Computed values

## InGaZnO4 (space group P2/m), N on O's site next to a vacancy of In, Ga and Zn ordered in rows, charge 0, spin 1, on the In site with 6 O at a mean 2.19 Å and the O site with 1 Ga and 3 In at a mean 2.15 Å, about C1 symmetry, nucleus: In with 5 O at 2.09 to 2.26 Å and 1 N at 2.45 Å, 2.45 Å from the atom with the most spin
DFT-HSE06 results
remark: the isotropic part lacks core polarization
principal ¹¹⁵In hyperfine coupling constant of smallest magnitude: 87.8 MHz
¹¹⁵In A-tensor principal component (middle in magnitude): 88.6 MHz
principal ¹¹⁵In hyperfine coupling constant of largest magnitude: 120 MHz

## bixbyite In2O3 (space group Ia-3), vacancy of In, charge +1, spin 1, on the In site with 6 O at a mean 2.19 Å, about C1 symmetry, nucleus: In with 6 O at 2.13 to 2.20 Å, 2.17 Å from the atom with the most spin
DFT-HSE06 results
remark: a lower, rearranged state exists; the state is in doubt; the isotropic part lacks core polarization
principal ¹¹⁵In hyperfine coupling constant of smallest magnitude: -59.0 MHz
¹¹⁵In A-tensor principal component (middle in magnitude): -60.0 MHz
principal ¹¹⁵In hyperfine coupling constant of largest magnitude: -60.7 MHz